SiGe2N4 in Imma was studied in PBEsol, where its mixing energy relative to Si₃N₄ and Ge₃N₄ in the Fd-3m structure equals -2.068 meV/atom.